Compound & Symmetry & Case & Method & Remark & Result \\
\hline
anatase TiO2 & I41/amd & N on O's site, net spin 0 μB at charge +5 and 1 μB at charge +4 & r²SCAN & it has rearranged away from the named sites; one charge is never the lowest (negative U); from an extrapolated curve; such values missed their lab check & lattice relaxation energy in charge state +4, starting from the relaxed structure of charge state +5 1.23 eV; S$_{HR}$ in charge state +4, from the geometry of charge state +5 24 \\
α-quartz silicon(IV) oxide & - & silicon-site zirconium neighboring oxygen-site sulfur, net magnetization 1 μB (q = +1), 0 μB (q = 0) & HSE & it has rearranged away from the named sites; such values missed their lab check & lattice relaxation energy in charge state +1, starting from the relaxed structure of charge state 0 1.49 eV; lattice relaxation energy in charge state 0, starting from the relaxed structure of charge state +1 1.51 eV \\
monoclinic zirconium(IV) oxide & No. 14 & oxygen-site carbon, O site surrounded by 4 Zr atoms averaging 2.21 Å away, m$_{tot}$(q = 0) = 0 μB, m$_{tot}$(q = -1) = 1 μB, q = 0 not in its ground-state configuration & DD-r2SCAN & one charge is never the lowest (negative U); a lower electronic state was found; such values missed their lab check & lattice relaxation energy in charge state 0, starting from the relaxed structure of charge state -1 1.60 eV \\
zinc monoxide & - & hydrogen interstitial neighboring zinc-site tin, M$_{tot}$ = 0 μ_B at q = +3, M$_{tot}$ = 1 μ_B at q = +2, metastable state at q = +3 & r²SCAN & one charge is never the lowest (negative U); the pair isn't bound at some charges; from an extrapolated curve; such values missed their lab check & lattice relaxation energy in charge state +2, starting from the relaxed structure of charge state +3 0.61 eV \\